First-principles data

Task: estimate the B3LYP-D4/C-PCM result for the first transition state in the aqueous cleavage of the Ge-Ge bond of GeH3-GeH3 (a cluster model of germanium) by water (helped by H3PO4) (3 further explicit waters, etchant at 1 mol/L, direct path with no adduct; at this point: Ge-O forms, Ge-Ge breaks and H transfer).
Answer: distance between the central Ge and the leaving Ge 3.275 Å, absolute value of the imaginary frequency 47 1/cm, forming Ge–O bond distance 1.907 Å and angle of the bond being formed to the leaving-group bond 173 deg

Task: estimate the r2SCAN+rVV10 result for the ligand transfer O* + CF4 → O-CF3* + F*, which hands F to a top In atom (originally bonded to 5 O) on bare bixbyite-type In2O3(111) (1.78 nm² slab cell).
Answer: r(F-In) at the TS, bond formed 2.15 Å, r(C-O) at the TS, bond formed 2.06 Å, interatomic C-F distance in the activated complex (bond cleaved by the reaction) 1.86 Å and lower bound on the imaginary frequency of the transition state 343 1/cm

Task: estimate the rev-vdW-DF2 result for Ir(CH2CHCH2)3 adsorbed on Ir(211) with a precoverage of 7.7 CO nm⁻² (slab cell with a surface area of 1.82 nm²).
Answer: minimum Ir-Ir bond length between adsorbate and surface 2.65 Å, shortest adsorbate-to-substrate C–Ir bond distance 2.09 Å, r_max(C–C), adsorbate-internal bonds 1.48 Å and longest Ir-C bond length in the adsorbate 2.28 Å

Q: What does r²SCAN give for Ge on Zr's site next to Ti on Zr's site in monoclinic ZrO2 (P21/c) (charge 0) (remark: such values missed their lab check)?
A: The O 1s binding energy shift relative to defect-free bulk in the initial-state approximation (single atom 3.1 Å from the defect centre) is 0.24 eV, the O 1s binding energy shift relative to defect-free bulk in the initial-state approximation (single atom 3.4 Å from the defect centre) is -0.70 eV, the initial-state O 1s core-level shift (CLS, binding-energy scale) from the perfect lattice for one atom in the shell 3.8 Å from the defect center, ranked 3rd of the shell's 3 site classes by decreasing value is 0.09 eV, the O 1s BE(defective) − BE(pristine), initial state only, single atom, 2nd highest value of 3 kinds of site at 3.8 Å from the defect centre is 0.21 eV, the initial-state O 1s core-level binding-energy shift relative to the perfect crystal (single atom 3.8 Å from the defect center, highest value among 3 inequivalent sites at that distance) is 0.53 eV and the O 1s binding energy shift relative to defect-free bulk in the initial-state approximation (single atom 4.1 Å from the defect centre) is -0.08 eV.